Fe4Si3Ge (space group Im-3m) / LDA (remark: doubtful: it includes the strain energy of another functional's geometry) / mixing energy relative to FeSi and FeGe in the Pm-3m structure: 30.08 meV atom⁻¹